Simulation summary

We ran DFT (PBEsol) on CaCdSe2 [P4/mmm] (remark: without LO-TO splitting) and found that its highest zone-center phonon frequency is 218 cm⁻¹.
We ran PET-OMAD-S (machine-learned potential) on θ-tantalum(III) nitride [No. 187] and found that its shear modulus (Hill average) is 200.3 GPa, its Young's modulus (Hill average) is 495.6 GPa, its elastic constant C11 is 564.3 GPa, its elastic constant C12 is 181.1 GPa, its elastic constant C13 is 160.4 GPa and its elastic constant C33 is 706.5 GPa. As measured, TaN (hexagonal) has a Young's modulus of 590 GPa.
We ran hybrid DFT (HSE06) on Ru2W2Ta [No. 139] (remark: doubtful: it includes the strain energy of another functional's geometry) and found that its formation energy is 0.1 eV per atom.
We ran DFT (r2SCAN) on PtSrGe3 [No. 107] (+3.6% [001] uniaxial strain) and found that its volume is 21 Å³ per atom.